Computed values

Formula & Symmetry & System & Method & Result \\
\hline
In$_3$Ir$_2$Ag & P4/mmm & fixed Cd$_3$Ir$_2$Ag cell & AM05 & DOS near E$_F$ (about ±0.2 eV) 0.547 states/eV per atom \\
LaNiAl & C2/m & - & vdW-DF2 & DOS near E$_F$ (about ±0.2 eV) 0.519 states/eV per atom \\
CuSnCl$_6$ & R-3 & - & DFT (PBEsol) & DOS near E$_F$ (about ±0.2 eV) 0.617 states/eV per atom; spin polarization ratio near the Fermi energy -94.45 %; largest single-site spin moment (m$_{max}$) 0.483 μB \\
SrMgAgAl$_2$ & Imm2 & fixed SrMgInAl$_2$ cell & MS0 & DOS near E$_F$ (about ±0.2 eV) 0.483 states/eV per atom \\